Calculated properties

* FePtNi$_{4}$ (P3m1, No. 156), +1% biaxial strain in the (0001) plane: PET-OMat-S (machine-learned potential) energy relative to the unstrained cell 2.813 meV/atom, mean in-plane stress, positive in tension 3.669 GPa
* SnGeSe$_{2}$ (R$\bar{3}$m, No. 166), +1.5% uniaxial strain along [1-100], other dimensions held: PET-OMAD-S (machine-learned potential) energy relative to the unstrained cell 1.627 meV/atom, uniaxial stress, positive in tension 1.431 GPa
* RuCo$_{2}$NiSi$_{8}$ (R3m, No. 160), -2% uniaxial strain along [0001]: GFN1-xTB (tight binding) energy relative to the unstrained cell 1.738 meV/atom, uniaxial stress, positive in tension -1.952 GPa
* PdCoOS (R3m, No. 160), +2.4% uniaxial strain along [0001], other dimensions held: PBEsol energy relative to the unstrained cell 10.38 meV/atom, uniaxial stress, positive in tension 10.84 GPa
* Mg$_{2}$ZnO$_{3}$ (I4/mmm, No. 139), -0.8% biaxial strain in the (001) plane: rigid-ion Morse (force field) energy relative to the unstrained cell 1.288 meV/atom, mean in-plane stress, positive in tension -2.809 GPa
* PtFeCo$_{3}$Ni$_{3}$ (P4mm, No. 99), -1.5% biaxial strain in the (001) plane: EAM (force field) energy relative to the unstrained cell 2.239 meV/atom, mean in-plane stress, positive in tension -2.237 GPa
* CdPO$_{3}$ (R3, No. 146), -1.2% uniaxial strain along [0001]: SevenNet-l3i5 (machine-learned potential) energy relative to the unstrained cell 0.217 meV/atom, uniaxial stress, positive in tension -0.329 GPa
* Li2TaNbO6 (R-3), +4.5% uniaxial strain along [0001]: PBE energy relative to the unstrained cell 14.54 meV/atom, uniaxial stress, positive in tension 9.993 GPa
* Cd$_{6}$S$_{2}$SeTe$_{3}$ (Cm, No. 8), +2% biaxial strain in the (001) plane, other dimensions held: Stillinger-Weber (force field) energy relative to the unstrained cell 8.252 meV/atom, mean in-plane stress, positive in tension 2.163 GPa
* CdZn$_{2}$S$_{2}$Te (P3m1, No. 156), -1% biaxial strain in the (11-20) plane: PBEsol energy relative to the unstrained cell 1.683 meV/atom, mean in-plane stress, positive in tension -1.016 GPa
* In2GaAsSb2 (Imm2), +3.6% biaxial strain in the (010) plane, other dimensions held: r2SCAN energy relative to the unstrained cell 26.77 meV/atom, mean in-plane stress, positive in tension 3.600 GPa
* HgZnSe$_{2}$ (P3m1, No. 156), +0.5% biaxial strain in the (0001) plane: PBEsol energy relative to the unstrained cell 0.309 meV/atom, mean in-plane stress, positive in tension 0.451 GPa
* HfZrO4 (Pmmn), +0.8% uniaxial strain along [100]: PBEsol energy relative to the unstrained cell 0.477 meV/atom, uniaxial stress, positive in tension 1.916 GPa
* WMo$_{2}$ (C2/m, No. 12), +1% biaxial strain in the (001) plane: PET-OMAD-S (machine-learned potential) energy relative to the unstrained cell 3.783 meV/atom, mean in-plane stress, positive in tension 3.846 GPa
* NiTe, sheet, +3.6% biaxial strain in its plane: PBE (remark: doubtful) energy relative to the unstrained cell 12.26 meV/atom
* B2 cesium chloride, +1.5% biaxial strain in the (001) plane: PBEsol energy relative to the unstrained cell 1.731 meV/atom, mean in-plane stress, positive in tension 0.608 GPa
* dimolybdenum nitride (R$\bar{3}$m, No. 166), -0.75% biaxial strain in the (0001) plane: PET-OMat-S (machine-learned potential) energy relative to the unstrained cell 1.734 meV/atom, mean in-plane stress, positive in tension -3.020 GPa
* wurtzite GaN (P63mc), -1.5% biaxial strain in the (11-20) plane: GFN1-xTB (tight binding) energy relative to the unstrained cell 3.732 meV/atom, mean in-plane stress, positive in tension -3.118 GPa
* Al4P3Sb (Cm), +2.4% shear strain between [010] and [001]: CHGNet 0.3.0 (machine-learned potential) energy relative to the unstrained cell 0.562 meV/atom, shear stress 0.339 GPa
* Ge3Si3N8 (Pm), +0.75% uniaxial strain along [100]: PBEsol energy relative to the unstrained cell 0.480 meV/atom, uniaxial stress, positive in tension 1.912 GPa
* CsRbFCl (P4mm), +0.5% uniaxial strain along [110]: vdW-DF-cx energy relative to the unstrained cell 0.098 meV/atom, uniaxial stress, positive in tension 0.190 GPa
* Al3GaO6 (Cm), +3% biaxial strain in the (010) plane: PBE energy relative to the unstrained cell 20.90 meV/atom, mean in-plane stress, positive in tension 10.67 GPa
* CrOsO$_{6}$ (P4/mbm, No. 127), +1% biaxial strain in the (001) plane: PET-OMat-S (machine-learned potential) energy relative to the unstrained cell 1.634 meV/atom, mean in-plane stress, positive in tension 2.380 GPa
* Rb4ZrSe4 (P-43m), +2% biaxial strain in the (110) plane, other dimensions held: PET-OMat-S (machine-learned potential) energy relative to the unstrained cell 2.663 meV/atom, mean in-plane stress, positive in tension 0.504 GPa